First-principles data

Crystal & Space group & Functional & Result \\
\hline
Ho5SiSe5(101) slab & No. 12 & r2SCAN & work function 3.4 eV \\
Be2ZnSe3 & No. 36 & r²SCAN+rVV10 & bulk modulus 76 GPa \\
Zr3Sb & No. 82 & r2SCAN & volume 23 Å³ per atom \\
In2ScS4 & No. 166 & phonons alone in r²SCAN, at 300 K & mean free path of electrons at 300 K in r2SCAN, with any correction for spin-orbit coupling 1.2 nm; phonon-limited resistivity at 300 K in r2SCAN, with any correction for spin-orbit coupling 300.47 μΩ cm \\